Te (Pm-3m), (001) biaxial strain, ε = -2% by DFT (LDA) => density of states within about 0.2 eV of the Fermi energy 0.536 states/eV per atom, Fermi-surface average of vF 15.94 10⁵ m/s, energy relative to the unstrained structure 10.53 meV per atom, average in-plane stress (tensile positive) -2.721 GPa
AlAs₃Y₂ (P-6m2) by DFT-PBE => density of states within about 0.2 eV of the Fermi energy 0.202 states/eV per atom
NiSi2 (Fm-3m) by DFT-PBE => density of states within about 0.2 eV of the Fermi energy 0.299 states/eV per atom, Fermi-surface average of vF 6.910 10⁵ m/s
O₄TaTi (Cmmm) by PW91+SOC => density of states within about 0.2 eV of the Fermi energy 0.522 states/eV per atom, maximum spin magnetic moment on a single atom 0.385 Bohr magnetons
TaMo3N4 (P2/m), +2.25% uniaxial strain along [001] by DFT-PBE => density of states within about 0.2 eV of the Fermi energy 0.512 states/eV per atom, energy relative to the unstrained structure 10.58 meV per atom, σ_uniaxial (tensile > 0) 14.30 GPa
S₂Se₂TaW (P-6m2), ε = +1.6% along [11-20], all other strain components zero by PBE+D3(BJ) => density of states within about 0.2 eV of the Fermi energy 0.432 states/eV per atom
AgCoNbRh (Pmmm), (001) biaxial strain, ε = +3% by DFT-PBEsol => density of states within about 0.2 eV of the Fermi energy 0.303 states/eV per atom, Fermi-surface average of vF 3.502 10⁵ m/s, energy relative to the unstrained structure 24.27 meV per atom, average in-plane stress (tensile positive) 8.837 GPa
LaPdSn (F-43m) by r²SCAN+rVV10 => density of states within about 0.2 eV of the Fermi energy 1.703 states/eV per atom, Fermi-surface average of vF 1.936 10⁵ m/s
AlB2-type B₂V, [1-100] axis strained uniaxially by -0.8% by WC => density of states within about 0.2 eV of the Fermi energy 0.412 states/eV per atom, Fermi-surface average of vF 4.828 10⁵ m/s
GaAlSe3 (Imma), on the lattice of GaAlS3 by DFT-PBE => density of states within about 0.2 eV of the Fermi energy 0.152 states/eV per atom
AgAuCu₂Sn₂ (I4mm), +2% biaxial strain in (100), no Poisson relaxation by DFT-PBE => density of states within about 0.2 eV of the Fermi energy 0.354 states/eV per atom, energy relative to the unstrained structure 8.074 meV per atom, average in-plane stress (tensile positive) 3.347 GPa
HfSTe, sheet by DFT (LDA) (remark: doubtful) => density of states within about 0.2 eV of the Fermi energy 0.274 states/eV per atom
ZrReS4 (P-6m2), -0.5% biaxial strain in the (0001) plane by LDA+SOC => density of states within about 0.2 eV of the Fermi energy 0.611 states/eV per atom
La2RuAlO6 (P4/mmm) by DFT-r2SCAN => density of states within about 0.2 eV of the Fermi energy 0.254 states/eV per atom
CuGa₂ (P4/mmm) by DFT-PBEsol => density of states within about 0.2 eV of the Fermi energy 0.351 states/eV per atom, Fermi-surface average of vF 10.70 10⁵ m/s
Ag₃Pt (Pm-3m) by AM05 (remark: doubtful) => density of states within about 0.2 eV of the Fermi energy 0.288 states/eV per atom
Ag₂Cu₃NiSn₂ (Pm), -3.6% biaxial strain in (001), no Poisson relaxation by DFT-PBE => density of states within about 0.2 eV of the Fermi energy 0.317 states/eV per atom, energy relative to the unstrained structure 34.32 meV per atom, average in-plane stress (tensile positive) -10.37 GPa
FPV (Cmmm), lattice fixed to that of NbPF by PW91 => density of states within about 0.2 eV of the Fermi energy 0.394 states/eV per atom, spin polarisation of the electronic states near the Fermi level 60.54 %, maximum spin magnetic moment on a single atom 2.305 Bohr magnetons
AsInPd₅ (P4/mmm), (001) biaxial strain, ε = +2% by PW91 => density of states within about 0.2 eV of the Fermi energy 0.213 states/eV per atom
Hg₃Zn (Pm-3m) by DFT-PBE => density of states within about 0.2 eV of the Fermi energy 0.329 states/eV per atom
ScPb2PS6 (Fm-3m), at 2 GPa by optB86b-vdW => density of states within about 0.2 eV of the Fermi energy 0.449 states/eV per atom
GeHfSi₃W₃ (Pm) by optB88-vdW => density of states within about 0.2 eV of the Fermi energy 0.454 states/eV per atom
S₂W, sheet, uniaxial ε = +1.5% along the shortest lattice translation by DFT-PBEsol => density of states within about 0.2 eV of the Fermi energy 0.252 states/eV per atom, energy relative to the unstrained structure 2.246 meV per atom, σ2D (uniaxial, tensile positive) 1.621 N/m
Co₂Rh (P-3m1), (0001) biaxial strain, ε = +2% by DFT-PBEsol => density of states within about 0.2 eV of the Fermi energy 1.148 states/eV per atom, spin polarisation of the electronic states near the Fermi level -6.35 %, maximum spin magnetic moment on a single atom 1.715 Bohr magnetons, energy relative to the unstrained structure 14.68 meV per atom, average in-plane stress (tensile positive) 9.261 GPa
CrN₂Nb (Pmm2), ε = +2.4% along [001], all other strain components zero by DFT-PBE => density of states within about 0.2 eV of the Fermi energy 0.506 states/eV per atom, Fermi-surface average of vF 2.433 10⁵ m/s, energy relative to the unstrained structure 10.28 meV per atom, σ_uniaxial (tensile > 0) 13.67 GPa
2H-Au by optB88-vdW => density of states within about 0.2 eV of the Fermi energy 0.306 states/eV per atom, Fermi-surface average of vF 12.89 10⁵ m/s
LaReSbBi (I4/mmm) by DFT-PBE => density of states within about 0.2 eV of the Fermi energy 0.763 states/eV per atom
IrPt (P-3m1) by DFT-r2SCAN => density of states within about 0.2 eV of the Fermi energy 1.425 states/eV per atom
CoGeMnSi (P2₁), +2% biaxial strain in (001), no Poisson relaxation by DFT-PBEsol => density of states within about 0.2 eV of the Fermi energy 0.775 states/eV per atom, spin polarisation of the electronic states near the Fermi level -35.77 %
Co₃P₂Sc (P6/mmm) by DFT-PBE => density of states within about 0.2 eV of the Fermi energy 0.639 states/eV per atom, spin polarisation of the electronic states near the Fermi level 13.86 %, maximum spin magnetic moment on a single atom 0.052 Bohr magnetons
O₂PdSr (P4/mmm), +2% biaxial strain in (100), no Poisson relaxation by DFT-PBEsol => density of states within about 0.2 eV of the Fermi energy 0.557 states/eV per atom, Fermi-surface average of vF 2.491 10⁵ m/s, energy relative to the unstrained structure 8.420 meV per atom, average in-plane stress (tensile positive) 4.681 GPa
NiPdSi₂ (P2₁/m), +1.5% biaxial strain in (001), no Poisson relaxation by DFT-PBE => density of states within about 0.2 eV of the Fermi energy 0.335 states/eV per atom, energy relative to the unstrained structure 6.744 meV per atom, average in-plane stress (tensile positive) 5.027 GPa